Calculated properties

Compound & Symmetry & Case & Functional & Remark & Result \\
\hline
AgAuIn4 & P-6m2 & 1 + 1 superlattice & DFT-PBEsol & - & atomic volume 22 Å³ per atom \\
orthorhombic ZnSiSbAs & No. 24 & 1 + 1 superlattice & DFT (LDA) & doubtful: it includes the strain energy of another functional's geometry & formation energy per atom 0.0 eV/atom \\
trigonal YLu & No. 164 & 4 + 4 superlattice & hybrid DFT (HSE06) & - & calculated band gap E$_g$ 0.0 eV \\
trigonal HfNiCuAl & No. 164 & - & DFT (r2SCAN) & - & formation energy per atom -0.5 eV/atom \\